PBEsol run on rhombohedral Rb2AuBr [R-3m] finished: formation enthalpy = -0.9 eV per atom